DFT results

crystal, case, method, result
third transition state in the aqueous cleavage of the Si-O bond of Si(OSiH3)(OH)F-OSiH3 (a cluster model of SiO2) by two HF, "3 further explicit waters, etchant at 1 mol/L, its parts already together, associative path; at this point: Si-O breaks", ωB97M-V/SMD//B3LYP-D4, Si-O WBO (bond to leaving group) 0.21; intrinsic atomic orbital (IAO) charge on the Si center 2.00 e; intrinsic atomic orbital (IAO) charge of the departing oxygen -0.87 e
TS1 for Si-O hydrolysis of SiH₂(GeH₃)-OH (SiGe cluster model) in water, "3 further explicit waters, in pure water, associative path; at this point: Si-O forms and 2 H transfers", ωB97M-V/SMD//B3LYP-D4, Si-O WBO (bond to leaving group) 0.49; intrinsic atomic orbital (IAO) charge on the Si center 0.94 e; intrinsic atomic orbital (IAO) charge of the departing oxygen -0.92 e; bond order (Wiberg) of the nascent Si–O bond 0.47
second transition state in the aqueous cleavage of the Si-O bond of Si(CH2Cl)(CH3)2-OSiH3 (a cluster model of a silylated oxide or low-k film) by HF2⁻, "3 further explicit waters, etchant at 1 mol/L, associative path; at this point: Si-O breaks and H transfer", ωB97M-V/SMD//B3LYP-D4, Si-O WBO (bond to leaving group) 0.37; intrinsic atomic orbital (IAO) charge on the Si center 1.55 e; intrinsic atomic orbital (IAO) charge of the departing oxygen -0.93 e
"first TS for hydrolysing the Si-O bond of the Si(OSiH₃)(OH)₂-OSiH₃ cluster, a model of SiO₂, in acid with H₃O⁺ in water", "no further explicit waters, etchant at 1 mol/L, associative path; at this point: Si-O forms", ωB97M-V/SMD//B3LYP-D4, Si-O WBO (bond to leaving group) 0.48; intrinsic atomic orbital (IAO) charge on the Si center 1.96 e; intrinsic atomic orbital (IAO) charge of the departing oxygen -0.80 e; bond order (Wiberg) of the nascent Si–O bond 0.08
the first transition state in the aqueous cleavage of the Si-O bond of Si(OH)3-OH by OH⁻ with N(CH3)4⁺, "3 further explicit waters, etchant at 1 mol/L, its parts already together, associative path; at this point: Si-O forms", ωB97M-V/SMD//B3LYP-D4, Si-O WBO (bond to leaving group) 0.66; intrinsic atomic orbital (IAO) charge on the Si center 1.89 e; intrinsic atomic orbital (IAO) charge of the departing oxygen -0.94 e; bond order (Wiberg) of the nascent Si–O bond 0.22
intermediate in the aqueous cleavage of the Si-O bond of Si(OH)2F-OH by two HF, "3 further explicit waters, etchant at 1 mol/L, its parts already together, associative path; at this point: adduct", ωB97M-V/SMD//B3LYP-D4, Si-O WBO (bond to leaving group) 0.42; intrinsic atomic orbital (IAO) charge on the Si center 1.99 e; intrinsic atomic orbital (IAO) charge of the departing oxygen -0.72 e
first transition state in the aqueous cleavage of the Si-O bond of Si(OH)2-O in the ring Si(OH)2O(SiH2O) (a cluster model of strained SiO2) by water (helped by NH3), "3 further explicit waters, etchant at 1 mol/L, associative path; at this point: Si-O forms and H transfer", ωB97M-V/SMD//B3LYP-D4, Si-O WBO (bond to leaving group) 0.65; intrinsic atomic orbital (IAO) charge on the Si center 1.88 e; intrinsic atomic orbital (IAO) charge of the departing oxygen -1.05 e; bond order (Wiberg) of the nascent Si–O bond 0.15
initial intermediate in aqueous-phase Si–O bond breaking by HF in the Si(OH)F₂–OSiH₃ cluster model of SiO₂, "no further explicit waters, etchant at 1 mol/L, associative path; at this point: adduct", ωB97M-V/SMD//B3LYP-D4, Si-O WBO (bond to leaving group) 0.76; intrinsic atomic orbital (IAO) charge on the Si center 2.07 e; intrinsic atomic orbital (IAO) charge of the departing oxygen -1.02 e
fifth transition state in the aqueous cleavage of the Si-O bond of SiF3-OSi(OH)3 (a cluster model of SiO2) by F⁻, "6 further explicit waters, etchant at 1 mol/L, associative path; at this point: Si-O breaks", ωB97M-V/SMD//B3LYP-D4, Si-O WBO (bond to leaving group) 0.14; intrinsic atomic orbital (IAO) charge on the Si center 2.01 e; intrinsic atomic orbital (IAO) charge of the departing oxygen -0.90 e
intermediate IM2 in the Si-O bond-breaking reaction of HF₂⁻(aq) with the SiO₂ model cluster Si(OSiH₃)F₂-OSiH₃, "6 further explicit waters, etchant at 1 mol/L, associative path; at this point: adduct", ωB97M-V/SMD//B3LYP-D4, Si-O WBO (bond to leaving group) 0.52; intrinsic atomic orbital (IAO) charge on the Si center 1.94 e; intrinsic atomic orbital (IAO) charge of the departing oxygen -1.01 e
first intermediate in the aqueous cleavage of the Si-O bond of Si(OH)2F-OH by H2F3⁻, "3 further explicit waters, etchant at 1 mol/L, associative path; at this point: adduct", ωB97M-V/SMD//B3LYP-D4, Si-O WBO (bond to leaving group) 0.65; intrinsic atomic orbital (IAO) charge on the Si center 1.96 e; intrinsic atomic orbital (IAO) charge of the departing oxygen -0.88 e
the third intermediate in the aqueous cleavage of the Si-O bond of Si(NH2)2(OH)-OSiH3 (a cluster model of silicon oxynitride) by HF with HCl, "3 further explicit waters, etchant at 1 mol/L, its parts already together, associative path; at this point: adduct", ωB97M-V/SMD//B3LYP-D4, Si-O WBO (bond to leaving group) 0.70; intrinsic atomic orbital (IAO) charge on the Si center 1.91 e; intrinsic atomic orbital (IAO) charge of the departing oxygen -1.02 e; Si–F Wiberg index for the newly created bond 0.59